Computed values

Task: estimate the r2SCAN result for La5Si3O13 in P63/m.
Answer: largest atomic moment 0.17 μB, magnetisation 0.00 T and lead of parallel spins over the best other order -2 meV per magnetic atom

Task: estimate the r2SCAN result for NiPV in Pnma.
Answer: largest atomic moment 1.29 μB, magnetisation 0.00 T, size of the spin polarisation at Fermi level 0.00 % and lead of parallel spins over the best other order -41 meV per magnetic atom

Q: What does r2SCAN+rVV10 give for GdZnSi3 in I4mm (remark: the magnetic order is undecided)?
A: The largest atomic moment is 7.05 μB, the magnetisation is 0.00 T, the size of the spin polarisation at Fermi level is 0.00 % and the lead of parallel spins over the best other order is -1 meV per magnetic atom.

Q: What does r2SCAN give for FeSi<sub>2</sub>Y<sub>2</sub> in C2/m?
A: The largest atomic moment is 2.41 μB, the magnetisation is 0.00 T, the size of the spin polarisation at Fermi level is 0.00 % and the lead of parallel spins over the best other order is -73 meV per magnetic atom.

Task: estimate the r2SCAN+rVV10 result for Co<sub>3</sub>Si<sub>2</sub>Zr in C2/m.
Answer: largest atomic moment 0.96 μB, magnetisation 0.00 T, size of the spin polarisation at Fermi level 0.00 % and lead of parallel spins over the best other order -13 meV per magnetic atom

Q: What does r2SCAN give for AlY<sub>3</sub> in P6<sub>3</sub>/mmc (remark: the magnetic order is undecided)?
A: The largest atomic moment is 0.28 μB, the magnetisation is 0.15 T, the size of the spin polarisation at Fermi level is 33 % and the lead of parallel spins over the best other order is 0.0 meV per magnetic atom.

Q: What does r2SCAN give for Mn<sub>3</sub>Ti<sub>3</sub>V<sub>2</sub> in Immm?
A: The largest atomic moment is 1.73 μB, the magnetisation is 0.00 T and the size of the spin polarisation at Fermi level is 0.00 %.

Task: estimate the r2SCAN result for O<sub>18</sub>Ti<sub>11</sub> in P1 (remark: the magnetic order is undecided).
Answer: largest atomic moment 0.13 μB, magnetisation 0.01 T, size of the spin polarisation at Fermi level 10 % and lead of parallel spins over the best other order 1 meV per magnetic atom

Q: What does r2SCAN+U+rVV10 give for Cl<sub>6</sub>HfMn in P-31c (remark: the magnetic order is undecided)?
A: The largest atomic moment is 4.49 μB, the magnetisation is 0.00 T and the lead of parallel spins over the best other order is 0.0 meV per magnetic atom.

Task: estimate the r2SCAN result for CuF<sub>4</sub>Sr in I4/mcm.
Answer: largest atomic moment 0.76 μB, magnetisation 0.00 T and lead of parallel spins over the best other order -1 meV per magnetic atom

Q: What does r2SCAN give for Gd7Ni2Te2 in Imm2 (remark: the magnetic order is undecided)?
A: The largest atomic moment is 7.53 μB, the magnetisation is 2.12 T, the size of the spin polarisation at Fermi level is 5 % and the lead of parallel spins over the best other order is 2 meV per magnetic atom.

Task: estimate the r2SCAN result for CrTi3S6 in R-3.
Answer: largest atomic moment 3.04 μB, magnetisation 0.00 T, size of the spin polarisation at Fermi level 0.00 % and lead of parallel spins over the best other order -48 meV per magnetic atom
As measured, CrTi3S6 (phase not stated) has a saturation moment per atom of 0.073 μB (saturation moment, per intercalated metal atom).

Task: estimate the r2SCAN+U result for ClCsMn<sub>2</sub>O<sub>7</sub>V<sub>2</sub> in Pma2.
Answer: largest atomic moment 4.14 μB, magnetisation 0.00 T and lead of parallel spins over the best other order -15 meV per magnetic atom

Task: estimate the r2SCAN result for full-Heusler Co<sub>2</sub>SiTi.
Answer: largest atomic moment 1.17 μB, magnetisation 0.50 T, size of the spin polarisation at Fermi level 100 % and lead of parallel spins over the best other order 145 meV per magnetic atom
Experiment gives Co2SiTi (Fm-3m) a saturation moment per atom of 0.49 μB (L2_1).

Q: What does r2SCAN give for Cl<sub>5</sub>Gd<sub>2</sub>I in Pm (remark: the magnetic order is undecided)?
A: The largest atomic moment is 6.98 μB, the magnetisation is 0.70 T and the lead of parallel spins over the best other order is 0.0 meV per magnetic atom.

Task: estimate the r2SCAN result for Ca<sub>5</sub>Sb<sub>3</sub> in P6<sub>3</sub>/mcm (remark: the magnetic order is undecided).
Answer: largest atomic moment 0.07 μB, magnetisation 0.04 T and size of the spin polarisation at Fermi level 22 %